Computed values

Neutral Va_N (site 2 of 3) in MoHf₂N₃ (P6̄m2, No. 187) (48-atom host supercell, chemical potentials taken from the elemental phases) was studied in r²SCAN+D3(BJ) (remark: doubtful: it includes the strain energy of another functional's geometry), where its formation energy equals 1.26 eV.
W substituting for Mo in Pb2MoO5 (C2/m) (25% W) was studied in HSE06, where its lattice parameter along the a axis equals 14.34 angstrom, its lattice constant b equals 5.871 angstrom, its unit cell dimension c equals 7.460 angstrom, its average distance from the dopant site to its 4 nearest neighbors equals 1.773 angstrom and its ΔV_atom/V_atom equals 0.234 %.
AlVO3 (C2/m) was studied in PBEsol+DMFT, where its computed bandgap energy equals 0.97 eV.
N_C in CoGdC (P4₂/mmc, No. 131) (on 1 of 8 sublattice sites) was studied in HSE06, where its N(E) within ~0.4 eV of EF equals 0.208 states/eV per atom, its spin polarization P close to the Fermi level equals -1.92 %, its net magnetic moment of the simulation cell (spin only) equals 69.33 Bohr magnetons and its largest atomic spin magnetic moment equals 6.961 Bohr magnetons.
Within PBEsol, the V₂Ti(101̄0) surface (P6₃/mmc, No. 194) (4.3 Å thick film) is found to have an E_vac − EF of 4.04 eV.
Within PBEsol, neutral Va_Mg in Al₃NiMg₂ (P6₃/mmc, No. 194) (36-atom host supercell, chemical potentials taken from the elemental phases) is found to have a formation energy of 1.42 eV.
Within PET-OMat-S (machine-learned potential), Zn₆CuPtBa₂ (R3̄m, No. 166) is found to have a lowest optical phonon frequency at Γ (imaginary shown as negative) of 45.45 cm⁻¹.
Within r²SCAN+D3(BJ)-ATM, neutral Va_Sc (site 1 of 2) in In₃Sc₂YN₆ (P4mm, No. 99) (48-atom host supercell, chemical potentials taken from the elemental phases) is found to have a formation energy of 9.88 eV.